PdAu6Al2 (C2/m) / DFT (r2SCAN) / product of resistivity and electron mean free path along the least favourable axis: 14.7 ×10⁻¹⁶ Ω m²
CuGaHfSe3 (Cmcm) / DFT (r2SCAN) / hole effective mass along [100]: 0.32 m_0 / hole effective mass along c: 0.87 m_0 / hole effective mass along b: 2.7 m_0
FrO8S2Tl (R-3) / DFT (r2SCAN) / V/N: 16.7 Å^3/atom
Nb2TaW (Fm-3m) / DFT (r2SCAN) / Nb–W nearest-neighbor distance: 2.83 Å / Ta–Nb nearest-neighbor distance: 2.83 Å
Mg4N12P6S (I-43m) / DFT (r2SCAN) / band gap pressure coefficient: 45.1 meV/GPa / calculated V(dE_g/dV): -6.91 eV / calculated derivative of the smallest direct gap with respect to ln V: -7.50 eV / bulk modulus B: 153 GPa
HfIr9Sc2 (P4/mmm) / DFT (r2SCAN) / average Sc Bader charge: 1.64 e / average Hf Bader charge: 1.90 e / average Ir Bader charge: -0.58 e
BiPtSr (Pnma) / r²SCAN+rVV10 / PDOS(EF) of strontium 4d orbitals per eV per atom of Sr: 0.39 / PDOS(EF) of platinum 5d orbitals per eV per atom of Pt: 0.36 / PDOS(EF) of bismuth 6s orbitals per eV per atom of Bi: 0.021 / PDOS(EF) of bismuth 6p orbitals per eV per atom of Bi: 0.57
CuO8S2Sr (P-1) / DFT (r2SCAN) / C45: 2.5 GPa / C46: -0.9 GPa / C56: -9.5 GPa